DFT results

DFT (r2SCAN) predicts that ErAs (space group Fm3̄m, No. 225) (remark: 4f levels left out) has a calculated bandgap of 0.00 eV.
DFT (r2SCAN) gives ordered Ge₀.₅Si₀.₅S₂ (space group I4̄, No. 82) (T/K = 300) a frequency at which the normalised accumulated lattice thermal conductivity reaches 50% of 57 cm-1 and a frequency at which the normalised accumulated lattice thermal conductivity reaches 90% of 122 cm-1.
Measurements on AgCl (Fm-3m) find a cohesive energy of 533.3 kJ/mol (enthalpy of atomisation at 298 K) and a density of 5.55 g/cm³ (cerargyrite, 298 K). DFT (r2SCAN) gives rock-salt AgCl (space group Fm3̄m, No. 225) an E_hull of 0.0 meV/atom, a cohesive energy E_c of 2.73 eV per atom and a crystallographic density D_x of 5.58 g/cm3.
DFT (r2SCAN) predicts that ScTaCo₂Sb₂ (space group Pmn2₁, No. 31) (remark: signs depend on the cell's orientation) has a piezoelectric constant e15 of 0.54 C/m², a piezoelectric constant e24 of -0.36 C/m², a piezoelectric constant e31 of 0.56 C/m², a piezoelectric constant e32 of -0.36 C/m² and a piezoelectric constant e33 of 0.10 C/m².
r2SCAN+rVV10 predicts that Ba₂FeSbS₅ (space group Pnma, No. 62) has a formation energy per atom of -1.43 eV per atom.
r2SCAN+rVV10 predicts that AlSiTe₃ (space group P3̄1m, No. 162) (T/K = 600) has a frequency at which the normalised accumulated lattice thermal conductivity reaches 50% of 45 cm-1 and a frequency at which the normalised accumulated lattice thermal conductivity reaches 90% of 80 cm-1.
r2SCAN and r2SCAN+rVV10 gives CH5ClNO3PZn (space group P21/c) an optical dielectric constant of 2.67, an ε_0 − ε_∞ of 2.98, a refractive index of 1.63, a birefringence of 0.017, a sub-bandgap reflectance of 0.058 and an electronic dipole polarizability of 12.0 Å³ per formula unit.
DFT (r2SCAN) predicts that Ba2Fe2OSe2F2 (space group I4/mmm) has a square root of the c-axis mean-square displacement (MSD) of Se at 298 K of 0.089 angstrom, an rms vibrational amplitude of selenium in a direction perpendicular to c at 298 K of 0.090 angstrom, a square root of the c-axis mean-square displacement (MSD) of F at 298 K of 0.113 angstrom and an rms vibrational amplitude of fluorine in a direction perpendicular to c at 298 K of 0.103 angstrom.
r2SCAN + spin-orbit coupling gives CuGaI4 (space group I-4) an intrinsic conductivity per unit relaxation time (σ/τ) at T = 900 K of 0.00015 ×10¹⁸ per Ω m s.
r2SCAN+U gives BaNiCo3O8 (space group R-3m) an average on-site force constant of Ba of 77 N/m, an average on-site force constant of Ni of 293 N/m, an average on-site force constant of Co of 521 N/m and an average on-site force constant of O of 235 N/m.
HSE06 + spin-orbit coupling gives LuB₂C₂ (space group P4/mbm, No. 127) a thermopower of the undoped material at 300 K assuming DOS-proportional scattering of 1 μV K⁻¹, a thermopower of the undoped material at 600 K assuming DOS-proportional scattering of 2 μV K⁻¹ and a thermopower of the undoped material at 900 K assuming DOS-proportional scattering of 2 μV K⁻¹.
DFT (r2SCAN) gives LuY7O12 (space group I212121) (remark: signs depend on the cell's orientation) an ionic part of the EO coefficient r52 of -0.11 pm/V, an ionic part of the EO coefficient r63 of -0.05 pm/V and an ionic part of the EO coefficient r41 of -0.03 pm/V.
HSE06 + spin-orbit coupling predicts that electron carriers in ordered Ga₀.₂₅Al₀.₇₅N (space group Pmn2₁, No. 31) has a Seebeck coefficient α for a doping density of 1e+18/cm³ at 900 K of -480 μV K⁻¹, a Seebeck coefficient α for a doping density of 1e+19/cm³ at 900 K of -285 μV K⁻¹ and a Seebeck coefficient α for a doping density of 1e+20/cm³ at 900 K of -116 μV K⁻¹.
r2SCAN + spin-orbit coupling predicts that p-type transport in Cd₂Ge₂As₃P (space group C2, No. 5) (remark: The undoped crystal's own electrons and holes change the coefficient by 10 μV/K or more up to 10¹⁸ per cm³ at 600 K and up to 10¹⁹ at 900 K, and the second set's often at heavier doping and lower temperature too. Those values hang on the gap, and on giving electrons and holes the same relaxation time. r2SCAN usually makes a gap too narrow. HSE06 gives these bands a gap of 0.83 eV) has a Seebeck coefficient α for a doping density of 1e+18/cm³ at 600 K of 475 μV K⁻¹, a Seebeck coefficient α for a doping density of 1e+19/cm³ at 600 K of 318 μV K⁻¹, a Seebeck coefficient α for a doping density of 1e+20/cm³ at 600 K of 175 μV K⁻¹ and a Seebeck coefficient α for a doping density of 1e+21/cm³ at 600 K of 80 μV K⁻¹.
HSE06 + spin-orbit coupling gives p-type transport in CoTaTe₂ (space group P3m1, No. 156) a (S²σ/τ)_max at T = 300 K of 9.0 ×10¹⁰ W/(m K² s), a (S²σ/τ)_max at T = 600 K of 22 ×10¹⁰ W/(m K² s) and a (S²σ/τ)_max at T = 900 K of 33 ×10¹⁰ W/(m K² s).
DFT (r2SCAN) predicts that La₃MnAlS₇ (space group P6₃, No. 173) has a F_vib(50 K) of 36 meV/atom, a F_vib(100 K) of 33 meV/atom, a F_vib(200 K) of 16 meV/atom, a F_vib(298 K) of -12 meV/atom, a F_vib(600 K) of -137 meV/atom and a F_vib(1000 K) of -363 meV/atom.